According to r²SCAN+rVV10, Pb23Sn8VTe32 (Cm, no. 8) (remark: the magnetic order is undecided) has a largest atomic moment of 2.73 μB, a magnetisation of 0.02 T and a lead of parallel spins over the best other order of -1 meV per magnetic atom.
At the r²SCAN+rVV10 level, Sc3ZrO6 (Ia-3, no. 206) shows a largest atomic moment of 0.24 μB, a magnetisation of 0.00 T and a lead of parallel spins over the best other order of -10 meV per magnetic atom.